Computed values

crystal; symmetry; case; functional; remark; surface formation energy [J/m2]
ordered PtSe0.5S0.5; P-4m2; (102) facet; r2SCAN+rVV10; may be polar; 1.15
Y4AlSe3; I4/mmm; (100) facet; r2SCAN; -; 0.65
Zn15SnGe16As8P24; P1; (110) facet; r2SCAN; may be polar; 0.76
LiFeSi3O8; P-1; (010) facet; r2SCAN+U; -; 0.94